Simulation summary

Crystal  System  Theory  Result
Al(N(CH3)2)3 adsorbed on Al-terminated RuAl(100) precovered with 1.9 chd per nm²  1.61 nm² cell, chd: 1,3-cyclohexadiene  rev-vdW-DF2  shortest aluminum-aluminum bond from adsorbate to surface 2.70 Å; d_min(Al–Ru), adsorbate Al to surface Ru 2.72 Å; d_min(N–Al), adsorbate N to surface Al 1.99 Å; r_max(Al–N), adsorbate-internal bonds 1.99 Å; r_max(C–N), adsorbate-internal bonds 1.47 Å
adsorbed AlI on the Al-terminated (110) surface of Al3Ta at a preadsorbed Al coverage of 17.2 atoms nm⁻²  simulation cell of 1.4 nm² in the surface plane  rev-vdW-DF2  shortest aluminum-aluminum bond from adsorbate to surface 2.69 Å; r(Al–I) within the adsorbate 2.53 Å
Al(Me-amd)(C2H5) adsorbed on Ni2Al3(10-11) with Al termination  Me-amd: N,N'-dimethylacetamidinate  rev-vdW-DF2  shortest aluminum-aluminum bond from adsorbate to surface 2.56 Å; d_min(N–Al), adsorbate N to surface Al 1.99 Å; d_min(C–Al), adsorbate C to surface Al 2.06 Å; r_max(Al–C), adsorbate-internal bonds 2.52 Å; max. C-C bond length (adsorbate) 1.54 Å; r_max(Al–N), adsorbate-internal bonds 1.97 Å
Al(dmap)Cl adsorbed on Al/Cu-terminated η2-CuAl(001) (axes b < c < a)  dmap: 1-dimethylamino-2-propoxide  rev-vdW-DF2  shortest aluminum-aluminum bond from adsorbate to surface 2.47 Å; d_min(O–Al), adsorbate O to surface Al 1.92 Å; d_min(Cl–Al), adsorbate Cl to surface Al 2.65 Å; max. C-C bond length (adsorbate) 1.53 Å; r(Al–O) within the adsorbate 1.85 Å; r(C–O) within the adsorbate 1.45 Å
Al(dmap)Cl2 adsorbed on Al-terminated NiAl(100)  dmap: 1-dimethylamino-2-propoxide  rev-vdW-DF2  shortest aluminum-aluminum bond from adsorbate to surface 2.56 Å; d_min(O–Al), adsorbate O to surface Al 1.87 Å; d_min(Cl–Al), adsorbate Cl to surface Al 2.36 Å; max. C-C bond length (adsorbate) 1.53 Å; r(Al–O) within the adsorbate 1.90 Å; r(C–O) within the adsorbate 1.44 Å
AlH2(CH3) adsorbed on Al-terminated D023-ZrAl3(110)  -  rev-vdW-DF2  shortest aluminum-aluminum bond from adsorbate to surface 2.65 Å; d_min(Al–Zr), adsorbate Al to surface Zr 2.94 Å; d_min(H–Al), adsorbate H to surface Al 1.74 Å; r(Al–C) within the adsorbate 1.97 Å; r(C–H) within the adsorbate 1.10 Å; r(Al–H) within the adsorbate 1.81 Å